Relaxed structures from a DFT study of Lu in place of Hf at the 180° domain wall on (010) in polar orthorhombic (Pca21) Hf0.5Zr0.5O2

They can include metastable forms and reference structures, such as a clean host or a free molecule. Learned potentials proposed many of the starting structures, and made any amorphous part.

The defect with the wall at one place (Hf27LuO112Zr28, charge -1), relaxed in r2SCAN+rVV10:
168
Lattice="5.0629 5.2509 0 -5.0629 5.2509 0 0.001 0.0001 35.2089" pbc="T T T"
O -1.213 1.372 0.223
O -3.761 6.503 0.225
O 1.302 6.503 0.225
O -1.214 6.623 0.222
Hf 0.081 2.802 1.153
Zr -2.452 5.073 1.159
Zr 2.611 5.073 1.159
Hf 0.081 8.053 1.153
O -3.104 3.269 2.106
O 1.959 3.269 2.106
O -0.563 4.556 2.133
O -0.563 9.807 2.133
O -0.551 1.929 2.874
O -3.095 5.899 2.898
O 1.968 5.899 2.898
O -0.551 7.18 2.874
Hf 0.103 0.17 3.857
Hf 0.104 5.421 3.857
Zr -2.428 7.706 3.851
Zr 2.635 7.706 3.851
O -1.151 3.853 4.812
O -3.698 4.018 4.81
O 1.365 4.018 4.811
O -1.151 9.104 4.812
O -1.158 1.226 5.217
O -1.158 6.477 5.217
O -3.705 6.645 5.22
O 1.358 6.645 5.22
Hf 0.099 2.793 6.192
Zr -2.432 5.083 6.2
Zr 2.631 5.083 6.2
Hf 0.099 8.044 6.192
O -3.124 3.289 7.153
O 1.939 3.289 7.154
O -0.582 4.538 7.18
O -0.581 9.79 7.179
O -0.588 1.909 7.876
O -3.132 5.919 7.902
O 1.931 5.919 7.901
O -0.59 7.159 7.875
Hf 0.094 0.165 8.896
Hf 0.094 5.417 8.895
Zr -2.438 7.71 8.89
Zr 2.626 7.711 8.89
O -1.153 3.847 9.846
O -3.699 4.026 9.841
O 1.363 4.027 9.842
O -1.154 9.096 9.841
O -1.169 1.224 10.238
O 1.348 1.397 10.244
O -1.168 6.473 10.239
O 1.348 6.649 10.241
Hf 0.094 2.794 11.234
Zr -2.437 5.082 11.245
Zr 2.627 5.084 11.242
Hf 0.093 8.043 11.234
O -3.13 3.285 12.182
O 1.935 3.287 12.18
O -0.588 4.539 12.215
O -0.58 9.798 12.197
O -0.603 1.906 12.903
O -3.148 5.915 12.937
O 1.912 5.921 12.93
O -0.609 7.152 12.901
Hf 0.072 0.163 13.937
Hf 0.08 5.423 13.941
Zr -2.462 7.707 13.931
Zr 2.609 7.71 13.934
O -1.178 9.102 14.823
O -1.173 3.857 14.877
O -3.72 4.016 14.872
O 1.346 4.019 14.869
O 1.328 1.387 15.29
O -1.184 6.495 15.283
O 3.873 6.484 15.262
O 1.334 6.646 15.277
Hf 0.074 2.798 16.275
Zr -2.446 5.084 16.282
Zr 2.614 5.073 16.28
Hf 0.074 8.061 16.265
O -3.159 3.314 17.24
O 1.908 3.288 17.233
O -0.567 4.581 17.222
O -0.643 9.778 17.157
O -0.654 1.975 17.933
O -3.018 5.94 17.988
O 1.93 5.915 17.998
O -0.548 7.201 17.993
Lu 0.09 0.153 18.961
Hf 0.08 5.423 18.964
Zr -2.44 7.706 18.973
Zr 2.612 7.703 18.976
O -1.159 3.881 19.919
O 1.342 4.012 19.931
O -3.679 3.954 19.984
O -1.198 9.066 19.998
O -1.202 1.303 20.416
O -1.155 6.474 20.351
O 1.338 6.606 20.357
O -3.676 6.659 20.391
Hf 0.09 2.794 21.289
Zr -2.44 5.075 21.294
Zr 2.633 5.079 21.296
Hf 0.103 8.039 21.298
O -3.098 3.272 22.299
O 1.954 3.289 22.29
O -0.56 4.552 22.295
O -0.542 9.81 22.3
O -0.555 7.183 23.047
O -0.533 1.944 23.066
O -3.086 5.887 23.079
O 1.973 5.891 23.075
Hf 0.099 0.176 23.999
Hf 0.095 5.425 23.994
Zr -2.444 7.696 23.986
Zr 2.63 7.694 23.996
O -3.74 3.88 24.962
O 1.321 3.882 24.96
O -1.192 3.993 24.96
O -1.194 9.241 24.956
O -1.161 1.242 25.414
O -1.162 6.496 25.406
O -3.709 6.626 25.407
O 1.352 6.623 25.403
Hf 0.055 2.8 26.312
Zr -2.475 5.073 26.314
Zr 2.587 5.071 26.314
Hf 0.053 8.049 26.309
O -1.824 3.269 27.286
O -4.367 4.551 27.316
O 0.698 4.55 27.317
O -1.824 8.519 27.286
O 0.674 1.932 28.059
O -1.845 5.892 28.084
O 3.217 5.892 28.084
O 0.674 7.183 28.057
Hf 0.023 0.169 29.015
Hf 0.024 5.421 29.016
Zr -2.508 7.7 29.007
Zr 2.555 7.7 29.006
O 1.287 3.857 29.989
O -1.229 4.008 29.985
O 3.833 4.008 29.985
O 1.287 9.108 29.988
O -1.239 1.385 30.408
O -3.786 6.481 30.405
O 1.277 6.481 30.405
O -1.239 6.636 30.408
Hf 0.024 2.794 31.345
Hf 0.024 8.045 31.345
Zr -2.507 5.077 31.35
Zr 2.556 5.077 31.351
O -1.844 3.272 32.31
O -4.389 4.553 32.334
O 0.674 4.553 32.334
O -1.844 8.524 32.31
O 0.681 1.933 33.079
O -1.841 5.892 33.106
O 3.222 5.892 33.106
O 0.681 7.184 33.079
Hf 0.04 0.176 34.05
Hf 0.04 5.427 34.05
Zr -2.49 7.698 34.044
Zr 2.573 7.698 34.044
O -1.182 3.878 34.985
O -3.73 3.997 34.987
O 1.333 3.997 34.987
O -1.182 9.129 34.985
